First-principles data

According to r2SCAN meta-GGA, orthorhombic KNiNpS$_3$ (space group Cmcm) has a largest local spin moment inside an integration sphere of 3.02 μB, an average spin splitting in the highest 1 eV of occupied states of 0.004 eV, a mean spin splitting ⟨ΔE$_s$⟩ of the empty bands (lowest 1 eV) of 0.004 eV and an energy by which the best altermagnetic configuration is favored over the best non-altermagnetic one of -13 meV per magnetic atom.
At the r2SCAN meta-GGA level, trigonal BiO$_6$ScTe (space group P$\bar{3}$1c) shows a zz component of the Bi electric-field-gradient tensor in its principal axis system of -5.67 ×10²¹ V/m², a (V$_{xx}$ − V$_{yy}$)/V$_{zz}$ at the Bi site of 0.00, a magnitude of the Bi quadrupole coupling constant of 57.9 MHz, a highest Bi NQR frequency of 9.65 MHz, a zz component of the Sc electric-field-gradient tensor in its principal axis system of 3.16 ×10²¹ V/m² and a (V$_{xx}$ − V$_{yy}$)/V$_{zz}$ at the Sc site of 0.00.
At the r2SCAN+rVV10 level, triclinic C$_{24}$H$_{30}$Co$_2$N$_4$O$_{16}$ (space group P$\bar{1}$) shows a volume of 8.9 Å³ per atom.
At the r2SCAN meta-GGA level, La5In4Al (space group P4/mmm) shows a shear modulus of 22.8 GPa, an elastic modulus (E) of 59.5 GPa, a Poisson's ratio ν of 0.31, a calculated density of 6.47 g/cm3, a bulk modulus (K) of 51.5 GPa and an A$_U$ of 3.6.
At the r2SCAN meta-GGA level, Zr3IrCu2Al3 (space group P-62m) shows a ρλ along the worst axis of 21.5 ×10⁻¹⁶ Ω m².
At the r2SCAN+rVV10 level, trigonal Ga$_2$NiS$_4$ (space group P$\bar{3}$m1) shows a ΔH$_f$ of -0.75 eV atom⁻¹.
At the r2SCAN+rVV10 level, monoclinic AuSeTe$_2$ (space group C2/m) shows a d$_{NN}$(Au–Te) of 2.76 Å and a d$_{NN}$(Te–Se) of 2.83 Å.
According to r2SCAN meta-GGA, Sr8IrIn2 (space group C2/m) has an average Sr Bader charge of 1.09 e, an average Ir Bader charge of -3.29 e and an average In Bader charge of -2.70 e.